Relaxed structures from a DFT study of Al on Zn's site next to interstitial H in ZnTe (F-43m)

They can include metastable forms and reference structures, such as a clean host or a free molecule. Learned potentials proposed many of the starting structures, and made any amorphous part.

A periodic cell (AlHTe128Zn127), relaxed in DD-r2SCAN (12.7% exact exchange):
257
Lattice="-12.2225 12.2225 12.2225 12.2225 -12.2225 12.2225 12.2225 12.2225 -12.2225" pbc="T T T"
Al 11.707 11.707 -11.707
H 10.784 10.784 -10.784
Zn 12.225 9.168 -9.168
Zn 9.167 12.225 -9.167
Te 7.643 7.643 -7.643
Te 13.748 7.626 -7.626
Te 10.701 10.702 -7.633
Te 7.626 13.749 -7.626
Zn 6.114 6.114 -6.114
Zn 12.22 6.103 -6.103
Zn 9.17 9.171 -6.111
Zn 15.273 9.161 -6.109
Zn 6.102 12.221 -6.103
Zn 12.218 12.219 -6.099
Zn 9.16 15.274 -6.109
Te 7.633 4.582 -4.581
Te 13.75 4.578 -4.578
Te 4.581 7.633 -4.581
Te 10.691 7.637 -4.582
Te 7.636 10.692 -4.582
Te 4.578 13.751 -4.578
Zn 6.098 3.056 -3.055
Zn 12.221 3.052 -3.052
Zn 18.327 3.063 -3.063
Zn 3.055 6.099 -3.055
Zn 9.161 6.109 -3.055
Zn 15.276 6.113 -3.056
Zn 6.109 9.162 -3.055
Zn 12.219 9.165 -3.057
Zn 3.052 12.222 -3.052
Zn 9.164 12.22 -3.057
Zn 6.112 15.277 -3.056
Zn 3.062 18.327 -3.063
Te 7.638 1.53 -1.53
Te 13.75 1.525 -1.525
Te 19.851 1.532 -1.531
Te 4.556 4.557 -1.52
Te 10.694 4.583 -1.529
Te 16.803 4.586 -1.528
Te 1.529 7.638 -1.53
Te 7.628 7.628 -1.525
Te 13.749 7.64 -1.528
Te 4.583 10.695 -1.529
Te 10.69 10.69 -1.528
Te 7.64 13.75 -1.528
Te 1.525 13.75 -1.525
Te 4.586 16.804 -1.528
Te 1.531 19.851 -1.531
Te 1.384 1.385 -1.385
Zn 2.986 2.986 -0.053
Zn 6.115 -0.002 0.002
Zn 12.224 -0.004 0.004
Zn 18.322 -0.004 0.004
Zn 9.166 3.055 -0.003
Zn 15.276 3.057 0
Zn -0.002 6.115 0.002
Zn 6.092 6.093 -0.005
Zn 12.221 6.111 -0.002
Zn 3.054 9.167 -0.003
Zn 9.159 9.16 -0.003
Zn -0.004 12.224 0.004
Zn 6.111 12.222 -0.002
Zn 12.218 12.219 -0.002
Zn 3.057 15.276 0
Zn -0.005 18.322 0.004
Te 7.642 -1.528 1.528
Te 13.751 -1.532 1.532
Te 19.855 -1.521 1.521
Te 4.595 1.55 1.513
Te 10.695 1.527 1.526
Te 16.802 1.531 1.529
Te 1.549 4.595 1.513
Te 7.642 4.588 1.524
Te 13.749 4.585 1.527
Te -1.528 7.643 1.528
Te 4.587 7.643 1.524
Te 10.695 7.64 1.526
Te 1.527 10.695 1.526
Te 7.64 10.695 1.526
Te 4.585 13.75 1.527
Te -1.533 13.751 1.532
Te 1.53 16.803 1.529
Te -1.522 19.856 1.521
Te 1.657 -1.574 1.574
Te -1.575 1.657 1.574
Zn 6.117 -3.054 3.054
Zn 12.226 -3.063 3.063
Zn 18.334 -3.051 3.052
Zn 9.169 0.001 3.056
Zn 15.279 -0.003 3.058
Zn 3.12 0.057 3.089
Zn 0.057 3.121 3.089
Zn 6.118 3.065 3.053
Zn 12.223 3.053 3.052
Zn 18.331 3.052 3.062
Zn -3.055 6.117 3.054
Zn 3.064 6.119 3.053
Zn 9.168 6.114 3.053
Zn 15.276 6.113 3.055
Zn 0.001 9.169 3.056
Zn 6.114 9.169 3.053
Zn 12.223 9.167 3.053
Zn -3.063 12.226 3.063
Zn 3.053 12.224 3.052
Zn 9.166 12.224 3.053
Zn -0.003 15.279 3.058
Zn 6.113 15.277 3.055
Zn -3.052 18.334 3.052
Zn 3.051 18.332 3.062
Te 7.64 -4.583 4.583
Te 13.748 -4.594 4.594
Te 4.594 -1.531 4.596
Te 10.696 -1.527 4.582
Te 16.804 -1.531 4.586
Te 1.531 1.532 4.594
Te 7.638 1.528 4.582
Te 13.75 1.527 4.583
Te -1.531 4.594 4.596
Te 4.586 4.586 4.583
Te 10.693 4.58 4.578
Te 16.804 4.586 4.583
Te -4.584 7.641 4.583
Te 1.528 7.639 4.582
Te 7.639 7.639 4.582
Te 13.75 7.641 4.584
Te -1.528 10.697 4.582
Te 4.579 10.693 4.578
Te 10.694 10.695 4.58
Te -4.595 13.748 4.594
Te 1.527 13.751 4.582
Te 7.64 13.751 4.584
Te -1.531 16.805 4.586
Te 4.585 16.804 4.583
Zn 6.11 -6.11 6.11
Zn 12.227 -6.13 6.13
Zn 9.169 -3.054 6.109
Zn 15.278 -3.061 6.114
Zn 6.121 0.001 6.12
Zn 12.224 -0.001 6.111
Zn 3.062 3.063 6.118
Zn 9.167 3.054 6.11
Zn 15.278 3.054 6.11
Zn -6.111 6.111 6.11
Zn 0.001 6.121 6.12
Zn 6.112 6.112 6.112
Zn 12.223 6.103 6.102
Zn -3.055 9.17 6.109
Zn 3.054 9.167 6.11
Zn 9.168 9.169 6.105
Zn -6.131 12.228 6.13
Zn -0.001 12.224 6.111
Zn 6.103 12.224 6.101
Zn 12.22 12.221 6.107
Zn -3.061 15.278 6.114
Zn 3.054 15.279 6.11
Te 7.639 -7.636 7.636
Te 4.585 -4.583 7.641
Te 10.698 -4.58 7.635
Te 1.53 -1.529 7.643
Te 7.645 -1.529 7.643
Te 13.751 -1.528 7.639
Te -1.529 1.531 7.643
Te 4.586 1.528 7.641
Te 10.695 1.527 7.638
Te -4.583 4.586 7.641
Te 1.527 4.586 7.641
Te 7.639 4.582 7.637
Te 13.75 4.581 7.637
Te -7.637 7.64 7.636
Te -1.53 7.645 7.643
Te 4.581 7.64 7.637
Te 10.691 7.627 7.628
Te -4.58 10.698 7.635
Te 1.527 10.696 7.637
Te 7.627 10.692 7.628
Te -1.529 13.751 7.639
Te 4.581 13.75 7.637
Te 13.742 -7.665 7.666
Te -7.666 13.743 7.666
Zn 12.279 9.134 9.102
Zn 9.133 12.28 9.102
Zn 12.275 -9.236 9.236
Zn 9.169 -6.104 9.158
Zn 6.113 -3.055 9.168
Zn 12.225 -3.055 9.168
Zn 3.057 0.001 9.169
Zn 9.17 0.001 9.17
Zn 0 3.058 9.169
Zn 6.112 3.057 9.169
Zn 12.222 3.053 9.165
Zn -3.056 6.113 9.168
Zn 3.056 6.113 9.169
Zn 9.16 6.109 9.171
Zn -6.104 9.17 9.158
Zn 0.001 9.17 9.169
Zn 6.109 9.161 9.171
Zn -3.056 12.225 9.168
Zn 3.053 12.223 9.165
Zn -9.237 12.276 9.236
Te 10.648 10.649 10.566
Te 10.709 -7.627 10.673
Te 7.64 -4.583 10.695
Te 4.585 -1.527 10.695
Te 10.696 -1.527 10.696
Te 1.525 1.525 10.695
Te 7.64 1.528 10.695
Te -1.528 4.585 10.695
Te 4.578 4.578 10.694
Te 10.693 4.58 10.692
Te -4.584 7.641 10.695
Te 1.528 7.64 10.695
Te 7.626 7.626 10.697
Te -7.628 10.71 10.673
Te -1.528 10.697 10.695
Te 4.58 10.694 10.692
Zn 9.133 -9.102 12.165
Zn 6.103 -6.101 12.221
Zn 3.053 -3.052 12.221
Zn 9.166 -3.053 12.222
Zn 6.111 0.002 12.224
Zn -3.053 3.053 12.221
Zn 3.052 3.052 12.223
Zn 9.164 3.057 12.225
Zn -6.102 6.103 12.221
Zn 0.001 6.112 12.224
Zn 6.102 6.103 12.225
Zn -9.103 9.134 12.166
Zn -3.054 9.167 12.222
Zn 3.056 9.165 12.225
Zn 9.167 9.168 12.22
Te 1.527 -1.526 13.75
Te 7.64 -1.525 13.75
Te -1.526 1.527 13.75
Te -1.526 7.641 13.75
Te 7.627 -7.628 13.754
Te 4.579 -4.577 13.752
Te 4.583 1.529 13.751
Te -4.578 4.58 13.752
Te 1.528 4.584 13.751
Te 7.636 4.582 13.754
Te -7.629 7.627 13.754
Te 4.581 7.637 13.754
Zn 6.113 -3.053 15.277
Zn 3.054 0.003 15.278
Zn 0.002 3.055 15.278
Zn 6.108 3.056 15.283
Zn -3.053 6.114 15.277
Zn 3.055 6.109 15.283
Te 4.587 -1.524 16.802
Te 1.529 1.53 16.807
Te -1.525 4.588 16.802
Te 4.581 4.582 16.812
Zn 3.064 -3.053 18.327
Zn -3.053 3.065 18.327
Zn 3.055 3.056 18.346
Te 1.549 -1.513 19.85
Te -1.513 1.55 19.85

A periodic cell (AlHTe128Zn127, charge +2), relaxed in r2SCAN:
257
Lattice="-12.2279 12.2279 12.2279 12.2279 -12.2279 12.2279 12.2279 12.2279 -12.2279" pbc="T T T"
Zn 12.236 9.185 -9.161
Zn 9.171 12.233 -9.169
Te 13.759 7.644 -7.64
Te 7.634 7.664 -7.621
Te 10.698 10.703 -7.642
Te 7.644 13.758 -7.642
Zn 6.117 6.111 -6.106
Zn 12.236 6.124 -6.1
Zn 9.177 9.185 -6.1
Zn 15.279 9.172 -6.112
Zn 6.123 12.226 -6.117
Zn 12.218 12.234 -6.117
Zn 6.11 18.332 -6.105
Te 7.642 4.588 -4.579
Te 13.759 4.585 -4.583
Te 4.588 7.64 -4.583
Te 10.698 7.643 -4.582
Te 16.812 7.635 -4.594
Te 7.643 10.705 -4.58
Te 13.745 10.694 -4.591
Te 4.594 13.758 -4.588
Zn 6.112 3.058 -3.054
Zn 12.23 3.058 -3.051
Zn 9.171 6.116 -3.052
Zn 6.123 9.167 -3.059
Zn 12.218 9.168 -3.051
Zn 3.093 12.217 -3.068
Zn 9.172 12.231 -3.054
Zn 6.123 15.284 -3.055
Zn 3.061 18.339 -3.053
Zn 15.282 6.106 -3.049
Te 1.529 1.528 -1.528
Te 7.642 1.53 -1.531
Te 13.757 1.528 -1.529
Te 19.87 1.526 -1.527
Te 4.583 4.588 -1.528
Te 10.697 4.583 -1.529
Te 16.811 4.579 -1.528
Te 1.526 7.642 -1.527
Te 7.644 7.643 -1.527
Te 13.743 7.629 -1.531
Te 4.594 10.696 -1.527
Te 10.696 10.698 -1.527
Te 1.565 13.757 -1.528
Te 7.645 13.757 -1.528
Te 4.591 16.816 -1.53
Te 1.547 19.891 -1.536
Zn 0.003 0.005 0.002
Zn 18.34 0.003 0.001
Zn 21.395 3.05 0.001
Zn 3.053 3.059 -0.006
Zn 9.167 3.058 -0.007
Zn 15.281 3.051 0.003
Zn 6.111 6.119 -0.006
Zn 12.217 6.103 0.005
Zn 18.326 6.089 0.016
Zn 15.244 9.131 0.024
Zn 3.064 9.173 -0.007
Zn 9.169 9.168 0.003
Zn 6.123 12.23 0
Zn 12.215 12.22 0.006
Zn 0.053 12.267 0.001
Zn 3.087 15.303 0.018
Zn 0.054 18.401 0.024
Te 1.531 -1.526 1.529
Te 19.87 -1.522 1.531
Te 4.583 1.529 1.522
Te 10.7 1.529 1.519
Te 16.811 1.528 1.531
Te 22.925 1.527 1.526
Te 1.526 4.587 1.525
Te 7.641 4.589 1.522
Te 13.754 4.582 1.53
Te 19.869 4.579 1.532
Te 4.582 7.646 1.524
Te 10.699 7.639 1.531
Te 16.809 7.633 1.535
Te 1.519 10.698 1.521
Te 7.644 10.701 1.527
Te 13.751 10.697 1.533
Te 4.592 13.754 1.531
Te 10.698 13.755 1.528
Te 1.538 16.82 1.535
Te 7.642 16.809 1.525
Te -1.526 19.882 1.536
Te -1.489 13.732 1.587
Zn 3.055 0.007 3.049
Zn 9.175 -0.006 3.025
Zn -0.01 3.062 3.046
Zn 6.098 3.073 3.032
Zn 12.225 3.051 3.046
Zn 3.049 6.123 3.046
Zn 6.11 9.179 3.047
Zn 18.345 -3.049 3.054
Zn 15.288 -0.005 3.052
Zn 18.339 3.051 3.062
Zn 9.164 6.115 3.051
Zn 15.277 6.103 3.066
Zn -0.006 9.17 3.061
Zn 12.22 9.165 3.063
Zn -3.078 12.222 3.119
Zn 3.061 12.231 3.054
Zn 9.17 12.227 3.056
Zn 0.053 15.309 3.116
Zn 6.121 15.285 3.06
Zn -3.043 18.393 3.108
Zn 3.071 18.352 3.068
Te 4.584 -1.537 4.579
Te 10.705 -1.535 4.561
Te 16.816 -1.526 4.584
Te 1.516 1.526 4.572
Te 7.64 1.528 4.557
Te 13.754 1.53 4.585
Te -1.529 4.588 4.582
Te 4.581 4.592 4.577
Te 10.701 4.58 4.585
Te 16.81 4.581 4.59
Te -4.584 7.632 4.596
Te 1.525 7.646 4.581
Te 13.753 7.638 4.589
Te 7.644 7.653 4.575
Te -1.526 10.695 4.596
Te 4.582 10.7 4.58
Te 10.7 10.701 4.585
Te 1.547 13.749 4.606
Te -4.587 13.757 4.618
Te 7.644 13.755 4.584
Te -1.526 16.82 4.597
Te 4.589 16.811 4.586
Zn 9.23 -3.126 6.046
Zn 15.304 -3.074 6.098
Zn 12.27 -0.053 6.07
Zn 6.084 0.037 6.054
Zn -3.058 3.06 6.112
Zn 3.017 3.081 6.074
Zn 9.129 3.076 6.064
Zn 15.292 3.05 6.116
Zn -0.008 6.12 6.109
Zn 6.095 6.148 6.083
Zn 12.222 6.118 6.113
Zn -3.062 9.165 6.126
Zn 3.05 9.179 6.107
Zn 9.166 9.183 6.108
Zn 15.278 9.164 6.122
Zn -6.126 12.214 6.138
Zn 0.001 12.229 6.129
Zn 6.111 12.232 6.107
Zn 12.226 12.226 6.115
Zn -3.047 15.294 6.139
Zn 3.072 15.29 6.129
Zn 9.175 15.276 6.11
Zn 6.12 18.327 6.113
Te 10.705 -4.61 7.636
Te 7.625 -1.585 7.586
Te 13.776 -1.534 7.637
Te -1.531 1.53 7.641
Te 4.542 1.515 7.608
Te 10.705 1.527 7.63
Te -4.583 4.583 7.644
Te 1.523 4.59 7.64
Te 7.656 4.619 7.62
Te 13.747 4.578 7.641
Te -1.528 7.641 7.644
Te 4.582 7.65 7.639
Te 16.81 7.637 7.643
Te 10.702 7.653 7.639
Te -4.586 10.694 7.649
Te 1.529 10.698 7.645
Te 7.642 10.706 7.637
Te -7.644 13.756 7.648
Te -1.526 13.756 7.65
Te 4.59 13.754 7.646
Te 7.643 16.803 7.639
Al 9.232 -0.123 9.048
Zn 5.978 3.195 9.007
Zn 12.27 -3.101 9.118
Zn 9.175 -6.146 9.165
Zn 15.288 -6.119 9.166
Zn 6.084 -3.117 9.208
Zn 3.01 -0.002 9.169
Zn -0.013 3.063 9.163
Zn 12.281 3.057 9.21
Zn -3.058 6.113 9.17
Zn 3.043 6.131 9.158
Zn 9.15 6.176 9.166
Zn -6.117 9.164 9.175
Zn -0.002 9.171 9.169
Zn 6.102 9.195 9.157
Zn 12.229 9.186 9.173
Zn -9.173 12.228 9.174
Zn -3.059 12.226 9.175
Zn 3.055 12.231 9.171
Zn 9.169 12.232 9.17
Zn 6.115 15.278 9.175
Te 7.423 1.297 10.468
Te 10.7 -7.652 10.7
Te 7.64 -4.614 10.699
Te 4.541 -1.563 10.686
Te 10.704 -1.541 10.698
Te 1.514 1.528 10.699
Te -1.53 4.585 10.698
Te 4.579 4.594 10.709
Te 10.739 4.644 10.676
Te -4.584 7.64 10.698
Te 1.528 7.644 10.7
Te 7.641 7.675 10.7
Te -7.638 10.703 10.697
Te -1.528 10.698 10.697
Te 4.583 10.705 10.7
Te 10.702 10.707 10.699
H 8.56 2.175 11.35
Zn 12.225 -6.126 12.222
Zn 9.129 -3.108 12.248
Zn 3.032 3.05 12.221
Zn -3.055 3.055 12.226
Zn -6.106 6.116 12.228
Zn 0 6.11 12.22
Zn 6.11 6.161 12.203
Zn -9.156 9.186 12.233
Zn -3.053 9.166 12.219
Zn 3.057 9.175 12.22
Zn 9.181 9.196 12.238
Zn -6.113 12.232 12.221
Zn 0.002 12.225 12.219
Zn 5.978 -0.165 12.366
Zn 9.556 3.461 12.632
Te -1.527 7.637 13.75
Te -4.585 10.696 13.746
Te 10.701 -4.586 13.751
Te 7.656 -1.552 13.79
Te 4.579 1.537 13.765
Te 1.53 4.582 13.754
Te 7.604 4.637 13.808
Te -7.639 7.643 13.755
Te 4.584 7.646 13.757
Te 1.531 10.7 13.751
Zn 9.164 -6.12 15.286
Zn 6.095 -3.088 15.319
Zn 3.043 -0.014 15.302
Zn 0 3.049 15.281
Zn 6.11 3.032 15.332
Zn -3.047 6.1 15.271
Zn 3.06 6.107 15.278
Zn -6.107 9.17 15.271
Zn 0.017 9.154 15.262
Te 4.582 -1.532 16.821
Te 1.528 1.529 16.815
Te -1.527 4.578 16.808
Te 4.584 4.586 16.817
Te -4.59 7.627 16.798
Te 1.534 7.636 16.808
Zn 3.058 3.049 18.346
Zn 0.017 6.09 18.325
Te 1.529 -1.526 19.869
Te -1.528 1.526 19.869
Te 1.531 4.58 19.871
Zn 0.002 3.048 21.396

A periodic cell (AlHTe128Zn127), relaxed in r2SCAN:
257
Lattice="-12.2279 12.2279 12.2279 12.2279 -12.2279 12.2279 12.2279 12.2279 -12.2279" pbc="T T T"
Al 11.721 11.722 -11.721
H 10.795 10.796 -10.796
Zn 12.233 9.172 -9.172
Zn 9.172 12.233 -9.172
Te 7.646 7.646 -7.646
Te 13.754 7.629 -7.629
Te 10.706 10.706 -7.638
Te 7.629 13.755 -7.629
Zn 6.117 6.117 -6.117
Zn 12.226 6.105 -6.105
Zn 9.175 9.176 -6.115
Zn 15.28 9.164 -6.111
Zn 6.104 12.226 -6.105
Zn 12.223 12.224 -6.103
Zn 9.164 15.281 -6.111
Te 7.636 4.583 -4.583
Te 13.756 4.58 -4.58
Te 4.583 7.636 -4.583
Te 10.696 7.64 -4.584
Te 7.639 10.696 -4.584
Te 4.579 13.757 -4.58
Zn 6.101 3.057 -3.056
Zn 12.227 3.053 -3.053
Zn 18.335 3.064 -3.064
Zn 3.056 6.101 -3.056
Zn 9.165 6.112 -3.057
Zn 15.283 6.115 -3.058
Zn 6.111 9.166 -3.057
Zn 12.225 9.169 -3.058
Zn 3.053 12.228 -3.053
Zn 9.168 12.225 -3.058
Zn 6.115 15.284 -3.058
Zn 3.063 18.336 -3.064
Te 7.641 1.53 -1.53
Te 13.756 1.525 -1.525
Te 19.86 1.532 -1.532
Te 4.557 4.558 -1.52
Te 10.699 4.586 -1.529
Te 16.811 4.588 -1.528
Te 1.53 7.642 -1.53
Te 7.631 7.631 -1.526
Te 13.755 7.644 -1.529
Te 4.585 10.699 -1.529
Te 10.694 10.695 -1.529
Te 1.525 13.757 -1.525
Te 7.643 13.756 -1.529
Te 4.587 16.812 -1.528
Te 1.532 19.86 -1.532
Te 1.382 1.383 -1.382
Zn 2.986 2.987 -0.051
Zn 6.118 -0.002 0.002
Zn 12.229 -0.004 0.004
Zn 18.33 -0.004 0.004
Zn 9.171 3.056 -0.003
Zn 15.283 3.058 0
Zn -0.002 6.118 0.002
Zn 6.094 6.095 -0.005
Zn 12.227 6.114 -0.002
Zn 3.055 9.171 -0.003
Zn 9.163 9.164 -0.004
Zn -0.005 12.23 0.004
Zn 6.113 12.227 -0.002
Zn 12.223 12.224 -0.002
Zn 3.058 15.283 0
Zn -0.005 18.331 0.004
Te 7.646 -1.529 1.529
Te 13.757 -1.533 1.533
Te 19.866 -1.522 1.522
Te 10.699 1.528 1.527
Te 16.81 1.531 1.53
Te 4.597 1.551 1.514
Te 1.55 4.598 1.514
Te 7.646 4.59 1.525
Te 13.755 4.587 1.528
Te -1.529 7.646 1.529
Te 4.589 7.646 1.525
Te 10.7 7.644 1.526
Te 1.527 10.7 1.527
Te 7.643 10.7 1.526
Te -1.534 13.757 1.533
Te 4.587 13.756 1.528
Te 1.531 16.81 1.53
Te -1.522 19.866 1.522
Te 1.664 -1.578 1.578
Te -1.578 1.665 1.578
Zn 6.12 -3.056 3.056
Zn 12.231 -3.064 3.065
Zn 18.343 -3.052 3.052
Zn 9.173 0.001 3.057
Zn 15.286 -0.003 3.059
Zn 3.124 0.056 3.092
Zn 0.056 3.125 3.092
Zn 6.121 3.066 3.054
Zn 12.229 3.054 3.053
Zn 18.339 3.053 3.064
Zn -3.056 6.12 3.056
Zn 3.066 6.122 3.055
Zn 9.172 6.117 3.054
Zn 15.283 6.116 3.057
Zn 0 9.174 3.057
Zn 6.116 9.173 3.054
Zn 12.228 9.171 3.055
Zn -3.065 12.232 3.065
Zn 3.054 12.23 3.053
Zn 9.17 12.229 3.055
Zn -0.003 15.286 3.059
Zn 6.115 15.283 3.057
Zn -3.053 18.343 3.052
Zn 3.052 18.339 3.064
Te 7.644 -4.586 4.586
Te 13.754 -4.597 4.597
Te 4.597 -1.532 4.6
Te 10.701 -1.528 4.584
Te 16.812 -1.532 4.588
Te 1.532 1.532 4.596
Te 7.642 1.529 4.584
Te 13.757 1.528 4.584
Te -1.533 4.598 4.6
Te 4.588 4.588 4.585
Te 10.698 4.581 4.579
Te 16.811 4.588 4.585
Te -4.586 7.644 4.586
Te 1.528 7.643 4.584
Te 7.642 7.642 4.584
Te 13.756 7.644 4.586
Te -1.528 10.702 4.584
Te 4.58 10.698 4.579
Te 10.699 10.699 4.582
Te -4.597 13.754 4.597
Te 1.527 13.757 4.585
Te 7.644 13.757 4.586
Te -1.532 16.812 4.588
Te 4.587 16.811 4.585
Zn 6.113 -6.113 6.113
Zn 12.233 -6.133 6.133
Zn 9.174 -3.055 6.111
Zn 15.285 -3.062 6.116
Zn 6.124 0.001 6.123
Zn 12.229 -0.001 6.114
Zn 3.063 3.064 6.12
Zn 9.171 3.055 6.112
Zn 15.285 3.056 6.113
Zn -6.114 6.113 6.113
Zn 0.001 6.125 6.123
Zn 6.114 6.115 6.115
Zn 12.229 6.105 6.103
Zn -3.056 9.174 6.111
Zn 3.055 9.172 6.112
Zn 9.172 9.172 6.108
Zn -6.134 12.233 6.133
Zn -0.001 12.23 6.114
Zn 6.104 12.229 6.103
Zn 12.225 12.226 6.11
Zn -3.063 15.285 6.116
Zn 3.055 15.286 6.113
Te 7.643 -7.64 7.64
Te 4.587 -4.585 7.645
Te 10.703 -4.582 7.639
Te 1.531 -1.529 7.646
Te 7.649 -1.53 7.647
Te 13.757 -1.529 7.643
Te -1.53 1.531 7.646
Te 4.587 1.529 7.645
Te 10.7 1.528 7.641
Te -4.586 4.588 7.645
Te 1.528 4.588 7.645
Te 7.642 4.584 7.64
Te 13.756 4.584 7.64
Te -7.64 7.643 7.64
Te -1.53 7.649 7.647
Te 4.583 7.643 7.64
Te 10.695 7.629 7.63
Te -4.582 10.703 7.639
Te 1.527 10.7 7.641
Te 7.628 10.696 7.63
Te -1.529 13.758 7.643
Te 4.583 13.756 7.64
Te 13.748 -7.67 7.67
Te -7.671 13.748 7.67
Zn 12.284 9.136 9.104
Zn 9.136 12.284 9.104
Zn 12.279 -9.241 9.241
Zn 9.173 -6.106 9.162
Zn 6.115 -3.056 9.173
Zn 12.23 -3.057 9.172
Zn 3.058 0 9.173
Zn 9.174 0.002 9.174
Zn 0 3.059 9.173
Zn 6.115 3.058 9.173
Zn 12.228 3.055 9.17
Zn -3.057 6.116 9.173
Zn 3.057 6.115 9.173
Zn 9.164 6.111 9.175
Zn -6.107 9.174 9.162
Zn 0.001 9.175 9.174
Zn 6.111 9.164 9.175
Zn -3.057 12.231 9.172
Zn 3.055 12.228 9.17
Zn -9.241 12.279 9.241
Te 10.65 10.65 10.564
Te 10.714 -7.63 10.677
Te 7.644 -4.585 10.699
Te 4.587 -1.527 10.7
Te 10.701 -1.528 10.7
Te 1.525 1.526 10.699
Te 7.643 1.529 10.7
Te -1.528 4.587 10.7
Te 4.579 4.58 10.699
Te 10.698 4.582 10.697
Te -4.586 7.644 10.7
Te 1.529 7.644 10.7
Te 7.628 7.629 10.701
Te -7.631 10.714 10.677
Te -1.529 10.702 10.7
Te 4.582 10.698 10.697
Zn 9.135 -9.103 12.172
Zn 6.104 -6.103 12.227
Zn 3.054 -3.053 12.227
Zn 9.17 -3.054 12.227
Zn 6.113 0.002 12.229
Zn -3.054 3.054 12.227
Zn 3.053 3.053 12.229
Zn 9.168 3.058 12.231
Zn -6.104 6.105 12.227
Zn 0.001 6.114 12.229
Zn 6.104 6.105 12.23
Zn -9.104 9.136 12.172
Zn -3.055 9.171 12.227
Zn 3.058 9.169 12.231
Zn 9.172 9.172 12.223
Te 7.628 -7.63 13.76
Te 4.58 -4.579 13.758
Te 1.527 -1.526 13.756
Te 7.643 -1.526 13.756
Te -1.527 1.528 13.756
Te 4.585 1.53 13.757
Te -4.579 4.581 13.758
Te 1.529 4.586 13.757
Te 7.639 4.584 13.76
Te -7.63 7.629 13.76
Te -1.527 7.644 13.756
Te 4.584 7.64 13.76
Zn 6.116 -3.054 15.283
Zn 3.055 0.003 15.285
Zn 0.002 3.056 15.285
Zn 6.111 3.057 15.29
Zn -3.054 6.117 15.283
Zn 3.057 6.112 15.29
Te 4.589 -1.525 16.81
Te 1.53 1.531 16.815
Te -1.525 4.59 16.81
Te 4.583 4.583 16.82
Zn 3.066 -3.054 18.334
Zn -3.055 3.066 18.334
Zn 3.056 3.057 18.355
Te 1.55 -1.514 19.858
Te -1.514 1.551 19.858
